Computed values

crystal, space group, method, "calculated bandgap difference (lowest direct − fundamental, DD-RSH-CAM) [eV]"
In₂Ag₂GeSe₆, Cc, DD-RSH-CAM with spin-orbit coupling, 0.00
Na4HgAs2, R-3m, DD-RSH-CAM with spin-orbit coupling, 0.19
TlInCl₂ (thallium indium chloride), Fm3̄m, DD-RSH-CAM with spin-orbit coupling, 0.03
LiAlH4, I41/a, DD-RSH-CAM, 0.00